Relaxed structures from a DFT study of these cases:
- the reaction Li* + F* → Li vacancy + LiF(g) at a top Li atom (originally bonded to 5 F) on LiF(100)
- the reaction Li* + F* + 2 NMe3(g) → Li vacancy + LiF(NMe3)2(g) at a top Li atom (originally bonded to 5 F) on LiF(100)
- the etch reaction LiF(s) + 2 NMe3(g) → LiF(NMe3)2(g) of bulk LiF (Fm-3m)
- a top Li atom (originally bonded to 5 F) carrying 1 NMe3 on LiF(100)

They can include metastable forms and reference structures, such as a clean host or a free molecule. Learned potentials proposed many of the starting structures, and made any amorphous part.

A molecule (C6FH18LiN2), relaxed in r2SCAN+rVV10:
28
C6FH18LiN2
Li -0.721 -0.233 -0.272
F -1.677 0.215 -1.549
N -0.835 1.204 1.192
C -0.355 2.331 0.388
C -0.19 1.195 2.499
C -2.291 1.301 1.334
H -0.598 3.295 0.861
H 0.73 2.267 0.279
H -0.819 2.277 -0.598
H -0.399 2.116 3.065
H -0.546 0.346 3.083
H 0.891 1.106 2.377
H -2.584 2.239 1.83
H -2.657 0.466 1.934
H -2.739 1.249 0.34
N 0.822 -1.403 -0.962
C 0.058 -2.395 -1.726
C 1.868 -2.048 -0.179
C 1.4 -0.425 -1.888
H -0.373 -3.129 -1.043
H 0.7 -2.927 -2.446
H -0.746 -1.881 -2.253
H 2.415 -1.3 0.395
H 1.424 -2.764 0.514
H 2.586 -2.585 -0.819
H 2.076 -0.908 -2.611
H 1.973 0.316 -1.327
H 0.588 0.073 -2.419
